First-principles data

ordered Mg0.25Hg0.75As4 (space group No. 1) (temperature: 600, bands: hse06, carriers: electrons, doping: 19) was studied in phonons at Γ and the response to a field (r2SCAN), where its ε_static as supplied to AMSET equals 19.3 and its effective polar optical phonon energy ħω_po equals 9 meV.